| formula | case | method | remark | result |
|---|---|---|---|---|
| gaseous RuF3Cl | name: chlorotrifluororuthenium | CCSD(T)//ωB97X-D3(BJ) | not checked against measurements | E(neutral) − E(anion) at the anion's equilibrium geometry 4.70 eV |
| Si(nPr)Cl3 adsorbed on bare W(110) | coverage 0.88 per nm², intact | rev-vdW-DF2 | the same calculation in r2SCAN+rVV10 missed its lab check; at best metastable, as a reacted form is lower in r2SCAN+rVV10 | E_ads (negative for stable adsorption) -0.84 eV |
| gas-phase reaction Rh(acac)(C4H6) → Rh(acac) + butadiene | C4H6: butadiene, acac: acetylacetonato | r2SCAN-D4//PBE0-D3(BJ) | not checked against measurements; a ground state's spin is unsure | bond strength as the dissociation enthalpy at T = 298 K 326.2 kJ/mol |
| the reaction NH3* + O* → NH2* + OH* on Si-terminated hexagonal MoSi2(10-11) | - | rev-vdW-DF2 | - | N-H bond length in the transition state (breaking bond) 1.34 angstrom; H-O separation at the saddle point for the nascent bond 1.20 angstrom; magnitude of the TS imaginary frequency with the slab atoms held fixed 869 cm-1; q_Bader(ads) at the TS -1.50 e; change in forward activation energy on including zero-point energy -0.13 eV |